Relaxed structures from a DFT study of Ni on In's site at the In core of the perfect 60° dislocation in InP (F-43m)

They can include metastable forms and reference structures, such as a clean host or a free molecule. Learned potentials proposed many of the starting structures, and made any amorphous part.

The defect in the dipole's cell (In287NiP288, net moment 1 μB), relaxed in r2SCAN:
576
Lattice="19.6787 -20.5315 -0.9592 23.5939 20.5315 0.4259 0 0 16.707" pbc="T T T"
P 25.866 -0.453 -0.305
P 23.949 -3.839 -0.063
In 19.06 -2.972 -0.067
In 26.363 -2.987 -0.053
P 16.717 -3.877 0.041
P 21.717 -7.253 0.124
P 29.08 -7.204 0.133
In 24.123 -6.403 0.09
P 31.539 -3.611 0.079
P 21.494 -17.54 0.216
In 23.957 -16.664 0.207
P 24.128 -14.096 0.226
In 26.575 -13.265 0.23
P 26.636 -10.678 0.191
In 21.776 -9.815 0.202
In 29.071 -9.816 0.215
In 16.913 -6.414 0.209
In 31.506 -6.255 0.183
P 11.415 -0.629 0.238
In 16.768 -16.68 0.289
P 16.934 -14.128 0.346
In 19.333 -13.242 0.269
P 19.376 -10.685 0.264
In 14.631 -9.84 0.402
P 14.556 -7.312 0.412
In 34.11 -2.887 0.404
P 12.253 -10.702 0.541
In 12.059 -3.082 0.456
In 9.826 -6.617 0.646
P 42.088 -0.465 0.595
In 37.293 0.486 0.691
P 7.412 -7.337 0.77
P 9.801 -4.129 0.805
P 34.668 -0.337 0.805
P 37.945 2.974 0.801
In 5.349 -2.938 0.934
In 35.878 7.318 0.898
In 33.533 4.065 0.974
P 33.472 6.568 1.022
P 6.023 -0.451 1.143
In 1.278 0.462 1.111
P 31.177 3.18 1.078
In 31.022 10.679 1.113
In 8.56 0.381 1.166
P 9.206 2.895 1.195
In 28.676 7.337 1.187
P 28.626 9.863 1.212
In 11.792 3.602 1.278
P 11.771 6.25 1.254
P 26.324 6.416 1.304
In 14.187 7.205 1.318
P 14.207 9.822 1.253
P 21.485 9.812 1.34
In 16.64 10.679 1.322
In 23.884 10.689 1.308
P 23.948 13.246 1.345
P 16.716 13.267 1.325
In 26.343 14.147 1.3
P 16.863 2.955 1.442
In 26.479 3.872 1.357
P 19.117 6.391 1.38
In 21.523 7.25 1.368
In 19.165 14.096 1.365
P 19.383 16.659 1.433
P 26.536 16.696 1.396
In 21.841 17.542 1.441
P 14.927 -0.554 1.469
P 24.135 2.956 1.47
In 19.27 3.825 1.471
In 17.271 0.403 1.631
P 22.201 -0.457 1.725
In 24.574 0.425 1.725
P 29.681 -0.344 1.755
In 31.955 0.857 1.758
P 20.292 -3.848 2.041
In 22.675 -2.988 2.001
P 27.704 -3.78 2.067
In 15.503 -3.004 2.11
In 30.149 -2.887 2.129
P 25.384 -7.234 2.189
In 20.49 -6.401 2.206
In 27.809 -6.367 2.205
In 20.332 -16.663 2.308
P 20.514 -14.104 2.349
In 22.933 -13.233 2.314
P 22.992 -10.665 2.29
P 30.276 -10.729 2.315
In 25.414 -9.813 2.272
P 18.111 -7.28 2.297
P 32.726 -7.166 2.299
P 17.907 -17.576 2.356
In 15.779 -13.256 2.446
In 18.182 -9.829 2.357
In 35.189 -6.36 2.445
P 15.799 -10.711 2.479
In 13.363 -6.476 2.514
P 13.222 -3.956 2.522
P 35.355 -3.772 2.487
In 11.053 -9.907 2.646
In 37.877 -2.987 2.559
P 11.016 -7.401 2.716
P 38.472 -0.472 2.709
In 40.943 0.432 2.681
Ni 34.296 0.728 2.693
In 6.285 -6.446 2.876
In 8.77 -3.178 2.922
In 36.83 3.88 2.905
P 6.368 -3.911 3.003
P 34.467 2.924 3.035
P 36.98 6.415 2.977
In 32.269 7.367 3.12
P 2.418 -0.43 3.192
In 4.895 0.458 3.226
In 29.972 3.995 3.186
P 29.89 6.515 3.249
P 32.224 9.879 3.184
P 9.517 -0.734 3.287
P 5.465 2.988 3.251
In 7.98 3.791 3.279
P 8.099 6.377 3.282
In 10.566 7.181 3.33
In 13.003 10.741 3.327
In 27.449 10.72 3.31
In 13.558 0.256 3.433
P 13.139 2.839 3.389
P 27.684 2.997 3.444
P 15.453 6.368 3.423
In 25.122 7.274 3.395
P 17.859 9.816 3.415
P 25.071 9.825 3.388
In 20.281 10.667 3.429
P 20.359 13.233 3.449
P 27.48 13.258 3.375
In 22.776 14.11 3.442
In 15.556 3.78 3.498
In 22.911 3.839 3.54
P 22.741 6.394 3.458
In 17.874 7.237 3.459
P 22.997 16.667 3.519
In 25.419 17.585 3.496
P 20.529 2.967 3.577
In 28.232 0.503 3.737
P 18.558 -0.455 3.761
P 25.877 -0.45 3.816
In 20.934 0.424 3.773
P 23.951 -3.837 4.114
In 19.058 -2.974 4.108
In 26.363 -2.981 4.12
P 16.716 -3.879 4.216
P 21.719 -7.252 4.3
P 29.093 -7.19 4.31
In 24.125 -6.401 4.265
P 31.579 -3.576 4.264
P 21.497 -17.539 4.388
In 16.775 -16.678 4.445
In 23.959 -16.663 4.381
P 24.13 -14.094 4.401
In 26.578 -13.261 4.405
In 19.337 -13.24 4.441
P 19.378 -10.684 4.44
P 26.641 -10.673 4.366
In 21.778 -9.814 4.376
In 29.076 -9.805 4.389
In 16.91 -6.417 4.384
In 31.519 -6.224 4.364
P 11.415 -0.628 4.416
P 16.94 -14.126 4.521
In 34.171 -2.745 4.531
In 14.623 -9.847 4.578
P 14.553 -7.317 4.587
In 12.059 -3.082 4.633
P 12.244 -10.711 4.719
P 34.748 -0.183 4.653
In 9.826 -6.616 4.823
P 42.094 -0.465 4.752
In 37.309 0.463 4.774
P 7.411 -7.335 4.947
P 9.8 -4.128 4.983
P 37.968 2.956 4.953
In 5.349 -2.938 5.111
In 33.468 4.026 5.103
In 35.851 7.306 5.077
P 33.447 6.54 5.182
P 6.023 -0.45 5.319
In 8.561 0.382 5.344
In 1.282 0.462 5.28
P 31.11 3.157 5.28
In 28.675 7.339 5.341
In 31.02 10.681 5.288
P 9.207 2.896 5.372
P 11.773 6.252 5.431
P 14.208 9.825 5.43
P 28.624 9.865 5.382
In 11.793 3.603 5.455
In 26.472 3.866 5.525
P 26.324 6.412 5.476
In 14.189 7.208 5.495
In 21.524 7.249 5.544
P 21.487 9.812 5.516
In 16.64 10.684 5.496
In 23.886 10.689 5.483
P 23.948 13.246 5.522
P 16.718 13.274 5.49
In 19.167 14.101 5.538
In 26.343 14.148 5.475
P 14.927 -0.554 5.646
P 16.863 2.954 5.618
P 24.127 2.955 5.638
In 19.271 3.824 5.645
P 19.118 6.391 5.556
P 19.381 16.663 5.602
P 26.536 16.697 5.573
In 21.841 17.543 5.612
In 17.271 0.403 5.806
P 22.202 -0.457 5.887
P 29.352 -0.427 5.912
In 24.578 0.424 5.86
P 20.291 -3.845 6.216
P 27.687 -3.809 6.244
In 22.674 -2.986 6.175
In 15.503 -3.004 6.286
In 30.128 -2.904 6.29
In 31.435 0.861 6.32
In 25.411 -9.821 6.448
P 25.376 -7.247 6.366
In 20.493 -6.397 6.381
In 27.798 -6.386 6.381
P 17.911 -17.572 6.521
In 20.335 -16.663 6.479
P 20.515 -14.104 6.523
In 22.934 -13.236 6.489
P 22.989 -10.669 6.466
P 30.278 -10.725 6.49
In 18.192 -9.818 6.533
P 18.114 -7.271 6.473
P 32.731 -7.158 6.474
In 15.805 -13.227 6.621
In 35.191 -6.339 6.599
P 35.364 -3.742 6.621
P 15.81 -10.69 6.655
In 13.363 -6.477 6.689
P 13.222 -3.956 6.699
In 37.888 -2.976 6.733
In 11.05 -9.907 6.823
P 38.488 -0.462 6.832
In 40.956 0.436 6.836
P 11.016 -7.4 6.893
In 34.096 0.707 6.993
In 6.284 -6.444 7.054
In 8.77 -3.177 7.1
In 36.95 3.932 7.062
P 37.014 6.457 7.149
P 6.367 -3.909 7.182
P 34.559 3.187 7.207
In 29.919 4.054 7.345
In 32.265 7.361 7.282
P 2.418 -0.429 7.366
In 4.894 0.459 7.402
P 5.466 2.989 7.427
P 29.869 6.559 7.43
P 32.223 9.876 7.357
P 9.517 -0.733 7.465
In 7.981 3.793 7.455
P 8.1 6.379 7.457
In 10.567 7.184 7.505
In 13.005 10.747 7.503
In 27.448 10.721 7.483
In 13.559 0.256 7.611
P 13.14 2.84 7.566
P 27.653 3.004 7.631
P 15.455 6.369 7.599
P 22.743 6.392 7.634
In 17.877 7.237 7.635
In 25.123 7.275 7.568
P 17.86 9.817 7.588
P 25.071 9.826 7.565
In 20.283 10.669 7.605
P 20.358 13.236 7.625
P 27.48 13.259 7.551
In 22.776 14.112 7.618
In 15.559 3.78 7.676
In 22.909 3.836 7.715
P 22.995 16.67 7.694
In 25.418 17.585 7.672
P 20.527 2.967 7.752
P 18.56 -0.455 7.934
In 20.937 0.424 7.941
In 28.076 0.49 7.939
P 25.762 -0.479 8.009
P 23.938 -3.851 8.29
In 19.058 -2.973 8.285
In 26.35 -2.996 8.293
In 24.119 -6.411 8.442
P 16.716 -3.877 8.393
P 31.576 -3.575 8.44
P 26.641 -10.675 8.543
P 21.714 -7.257 8.476
P 29.091 -7.196 8.487
In 31.516 -6.23 8.54
P 21.499 -17.537 8.562
In 16.806 -16.678 8.628
In 23.96 -16.663 8.556
P 24.131 -14.095 8.577
In 26.579 -13.263 8.581
In 19.344 -13.24 8.619
P 19.379 -10.684 8.616
In 21.778 -9.817 8.553
In 29.076 -9.81 8.567
In 16.911 -6.415 8.561
P 11.416 -0.628 8.594
P 16.95 -14.125 8.695
In 34.2 -2.89 8.741
In 14.626 -9.841 8.755
P 14.554 -7.312 8.765
In 12.06 -3.081 8.809
P 12.247 -10.706 8.895
P 42.093 -0.457 8.923
In 9.827 -6.615 8.999
P 35.015 -0.422 9.035
In 37.474 0.437 8.975
P 7.412 -7.335 9.123
P 38.004 2.957 9.131
P 9.802 -4.128 9.159
In 5.346 -2.938 9.289
In 33.447 4.079 9.312
In 35.86 7.311 9.251
P 31.087 3.203 9.429
P 33.443 6.582 9.367
P 6.015 -0.449 9.499
In 8.555 0.382 9.521
In 1.282 0.464 9.454
P 9.204 2.895 9.549
In 28.661 7.358 9.53
In 31.022 10.68 9.462
In 11.792 3.603 9.631
P 11.772 6.252 9.607
P 14.208 9.826 9.605
P 28.621 9.88 9.563
In 26.451 3.875 9.709
P 19.122 6.392 9.733
P 26.316 6.419 9.658
In 14.188 7.208 9.67
In 21.528 7.25 9.723
P 21.487 9.814 9.695
In 16.64 10.69 9.665
In 23.887 10.69 9.662
P 23.946 13.248 9.701
P 16.712 13.281 9.653
In 19.163 14.103 9.713
In 26.342 14.147 9.654
P 14.933 -0.551 9.824
P 16.868 2.955 9.796
P 24.112 2.956 9.823
In 19.277 3.824 9.826
P 19.383 16.667 9.777
P 26.532 16.698 9.752
In 21.843 17.55 9.789
In 17.279 0.404 9.984
P 22.167 -0.466 10.076
P 29.321 -0.426 10.065
In 24.528 0.423 10.064
In 31.423 0.86 10.321
P 20.285 -3.85 10.394
P 27.681 -3.811 10.419
In 22.668 -2.993 10.352
P 25.374 -7.249 10.542
In 15.504 -3.002 10.464
In 30.119 -2.901 10.462
P 22.99 -10.669 10.643
In 25.412 -9.824 10.625
P 18.111 -7.274 10.65
In 20.49 -6.401 10.558
In 27.797 -6.389 10.557
P 17.932 -17.571 10.707
In 20.349 -16.661 10.661
P 20.52 -14.103 10.702
In 22.937 -13.235 10.667
P 30.274 -10.732 10.668
In 18.191 -9.821 10.709
P 32.727 -7.171 10.651
In 15.806 -13.232 10.793
P 15.808 -10.694 10.831
In 35.197 -6.391 10.795
P 35.381 -3.813 10.841
In 13.364 -6.473 10.867
P 13.223 -3.953 10.876
In 37.896 -2.995 10.918
In 11.053 -9.903 10.999
In 41.001 0.434 11.037
P 11.018 -7.397 11.07
P 38.556 -0.489 11.059
In 34.038 0.68 11.149
In 6.286 -6.447 11.231
In 36.95 3.923 11.227
In 8.77 -3.177 11.276
P 37.014 6.449 11.322
P 6.369 -3.912 11.357
P 34.561 3.157 11.367
In 29.908 4.063 11.52
In 32.261 7.38 11.47
P 32.223 9.891 11.54
P 9.517 -0.734 11.64
P 2.4 -0.424 11.552
In 4.882 0.459 11.582
P 5.459 2.988 11.606
In 7.976 3.79 11.632
P 8.097 6.376 11.635
P 29.869 6.568 11.607
P 13.14 2.84 11.742
In 10.564 7.178 11.683
P 25.072 9.826 11.745
In 13.001 10.737 11.679
In 27.45 10.722 11.669
P 27.481 13.26 11.731
In 13.56 0.257 11.786
P 27.649 3.007 11.806
P 15.455 6.369 11.774
P 22.744 6.393 11.817
In 17.876 7.242 11.809
In 25.124 7.275 11.756
P 17.857 9.823 11.763
In 20.28 10.674 11.782
P 20.352 13.242 11.803
In 22.772 14.118 11.796
P 20.531 2.967 11.937
In 15.559 3.78 11.852
In 22.913 3.837 11.907
P 22.988 16.677 11.876
In 25.413 17.588 11.851
P 18.562 -0.454 12.122
In 20.939 0.424 12.141
In 28.076 0.495 12.113
P 25.763 -0.478 12.188
P 23.935 -3.851 12.466
In 19.059 -2.973 12.463
In 26.346 -2.997 12.47
In 24.117 -6.412 12.618
P 16.716 -3.877 12.571
P 31.568 -3.584 12.611
In 23.956 -16.664 12.74
P 26.638 -10.678 12.721
In 21.777 -9.818 12.73
In 29.074 -9.815 12.744
P 21.712 -7.258 12.653
P 29.087 -7.201 12.663
In 16.912 -6.415 12.739
In 31.513 -6.24 12.715
P 21.493 -17.538 12.752
In 16.806 -16.678 12.804
P 24.128 -14.096 12.757
In 26.576 -13.265 12.76
In 19.343 -13.241 12.795
P 19.378 -10.685 12.793
P 11.416 -0.626 12.769
P 16.949 -14.125 12.871
In 14.627 -9.842 12.931
P 14.555 -7.313 12.941
In 34.185 -2.913 12.923
In 12.06 -3.08 12.987
P 12.248 -10.707 13.07
P 42.077 -0.456 13.148
In 37.456 0.44 13.147
In 9.827 -6.615 13.177
P 34.994 -0.437 13.188
P 7.413 -7.335 13.303
P 9.802 -4.127 13.336
P 38.003 2.956 13.3
In 35.863 7.31 13.424
In 5.348 -2.938 13.464
In 33.46 4.065 13.475
P 33.449 6.569 13.539
P 31.096 3.2 13.582
In 31.023 10.68 13.648
P 6.017 -0.449 13.672
In 8.556 0.381 13.696
In 1.272 0.464 13.653
P 9.204 2.894 13.725
In 28.673 7.346 13.721
P 28.626 9.87 13.747
In 11.791 3.601 13.808
P 11.771 6.249 13.784
P 26.325 6.414 13.842
In 14.187 7.203 13.847
P 14.208 9.82 13.781
In 23.884 10.692 13.838
In 26.342 14.148 13.831
In 26.477 3.869 13.905
P 19.117 6.394 13.909
In 21.523 7.251 13.9
P 21.485 9.815 13.869
In 16.641 10.678 13.852
P 23.946 13.25 13.875
P 16.715 13.265 13.855
In 19.162 14.101 13.9
P 26.533 16.698 13.926
P 14.928 -0.553 14.001
P 16.864 2.955 13.973
P 24.134 2.955 14.011
In 19.272 3.826 14.003
P 19.375 16.668 13.977
In 21.836 17.55 13.976
P 29.315 -0.441 14.235
In 17.272 0.404 14.164
P 22.207 -0.454 14.269
In 24.583 0.427 14.272
In 22.674 -2.987 14.532
In 31.409 0.852 14.453
P 20.291 -3.845 14.572
P 27.675 -3.816 14.593
In 15.504 -3.004 14.641
In 30.114 -2.916 14.635
P 25.37 -7.251 14.719
In 20.493 -6.397 14.736
In 27.793 -6.393 14.733
In 20.327 -16.665 14.846
In 22.93 -13.238 14.846
P 22.985 -10.672 14.821
P 30.274 -10.732 14.846
In 25.408 -9.826 14.802
P 18.114 -7.273 14.827
P 32.726 -7.175 14.826
P 17.899 -17.573 14.899
P 20.51 -14.106 14.882
In 18.191 -9.82 14.886
In 15.805 -13.233 14.969
P 15.81 -10.694 15.007
In 13.364 -6.476 15.044
In 35.19 -6.38 14.984
P 35.354 -3.792 15.045
P 13.222 -3.955 15.053
In 37.869 -2.983 15.11
In 11.054 -9.907 15.175
P 11.018 -7.4 15.247
In 40.925 0.436 15.244
P 38.433 -0.458 15.299
In 34.02 0.669 15.281
In 6.284 -6.445 15.408
In 36.949 3.921 15.398
P 6.368 -3.91 15.534
In 8.77 -3.177 15.453
P 34.564 3.141 15.536
P 37.013 6.448 15.496
P 2.417 -0.43 15.729
In 29.963 4.03 15.711
In 32.278 7.36 15.653
P 32.228 9.874 15.719
P 9.516 -0.734 15.816
In 4.893 0.458 15.759
P 5.464 2.987 15.784
In 7.979 3.79 15.809
P 8.098 6.376 15.813
P 29.889 6.539 15.794
In 27.449 10.72 15.846
P 13.138 2.839 15.919
In 10.565 7.178 15.86
In 25.122 7.278 15.93
P 17.858 9.815 15.946
P 25.07 9.828 15.92
In 13.002 10.734 15.855
P 27.48 13.258 15.906
In 13.557 0.256 15.964
P 27.695 2.991 15.996
In 15.556 3.78 16.029
P 15.452 6.368 15.953
P 22.742 6.394 15.991
In 17.874 7.236 15.989
In 20.28 10.667 15.959
P 20.357 13.234 15.981
In 22.775 14.112 15.973
In 25.418 17.585 16.028
P 20.53 2.969 16.111
In 22.912 3.839 16.081
P 22.995 16.669 16.051
P 18.561 -0.454 16.295
In 20.937 0.426 16.312
In 28.216 0.492 16.365
